Computed values

| formula | method | remark | log10 k at 100 °C (high-pressure limit, k in cm³ molecule⁻¹ s⁻¹) | log10 k at 200 °C (high-pressure limit, k in cm³ molecule⁻¹ s⁻¹) | log10 k at 300 °C (high-pressure limit, k in cm³ molecule⁻¹ s⁻¹) | log10 k at 400 °C (high-pressure limit, k in cm³ molecule⁻¹ s⁻¹) |
|---|---|---|---|---|---|---|
| protonolysis reaction GeH3OCH3(g) + CH3OH(g) → GeH2(OCH3)2(g) + H2(g) | transition-state theory with Eckart tunneling on ωB97M-V//ωB97X-D3(BJ) | this method missed its lab check on rates | -33.8 | -29.8 | -27.1 | -25.2 |
| gas-phase protolysis WH2Cp2 + HBr → WHCp2Br + H2 | transition-state theory with Eckart tunneling on r2SCAN-D4//ωB97X-D3(BJ) | the same calculation in ωB97M-V missed its lab check on rates | -25.4 | -22.7 | -20.9 | -19.7 |
| vapor-phase conversion of WOF4 and SiH2Cl2 into WH(O)F3 and SiHCl2F by exchange of ligands | transition-state theory with Eckart tunneling on ωB97M-V//ωB97X-D3(BJ) (ωB97X-V for some structures) | not checked against measurements | -25.4 | -23.2 | -21.7 | -20.6 |
| the gas-phase protolysis Zr(CH3O)Cl3 + CH3OH → Zr(CH3O)2Cl2 + HCl | transition-state theory with Eckart tunneling on CCSD(T)//ωB97X-D3(BJ) | the same calculation in ωB97M-V missed its lab check on rates; its basis overbinds saddles with such heavy atoms, so the barrier is probably too low | -14.9 | -14.7 | -14.6 | -14.5 |
| the gas-phase protolysis Ta(NH2)2F3 + NH3 → Ta(NH2)3F2 + HF | transition-state theory with Eckart tunneling on ωB97M-V//ωB97X-D3(BJ) | this method missed its lab check on rates | -22.9 | -20.9 | -19.6 | -18.7 |
| vapor-phase conversion of WH3(O)Cl and SiH4 into WH4(O) and SiH3Cl by exchange of ligands | transition-state theory with Eckart tunneling on ωB97M-V//ωB97X-D3(BJ) | not checked against measurements | -24.1 | -21.8 | -20.3 | -19.3 |
| the gas-phase protolysis InF3 + CH3C(O)OH → In(CH3C(O)O)F2 + HF | transition-state theory with Eckart tunneling on ωB97M-V//ωB97X-D3(BJ) | this method missed its lab check on rates; in ωB97M-V at 300 °C it's limited by collisions, so only an upper bound; overstated, as the saddle lies below the reactants | -9.5 | -9.4 | -9.4 | -9.4 |
| abstraction reaction Si(OCH3)4 + CH3 → Si(OCH2)(OCH3)3 + CH4 in the gas phase | transition-state theory with Eckart tunneling on ωB97M-V//ωB97X-D3(BJ) | - | -18.3 | -17.3 | -16.6 | -16.0 |